First-principles data

Formula	Space group	Functional	Energy of formation [eV/atom]
PbHg2Sn3S6	P-31m, no. 162	r²SCAN	-0.3
Zn6ZrO8	Fm-3m	r²SCAN	-1.8
TlLi2PBr6	R-3, no. 148	LDA	-1.1
W4AlGe	I422	r2SCAN+SOC	0.2
Ti3NbN4	Pmmm, no. 47	r2SCAN+SOC	-1.7
SnCdAgCuSSe3	P1, no. 1	HSE	-0.5
ordered Cd0.8Mg0.2Te	I-4m2, no. 119	GGA-PBEsol	-0.5
BiCdBa2As	Cmc21, no. 36	LDA	-1.0
GaCaN	P4/nmm, no. 129	GGA-PBEsol	-0.8
Lu2Tl2SSe3	P3m1	PET-OMAD-S (machine-learned potential)	-1.2
YMgNO	Pmc21, no. 26	r2SCAN+D3(BJ)-ATM	-2.3
PbNiIrCd	F-43m, no. 216	r²SCAN	0.3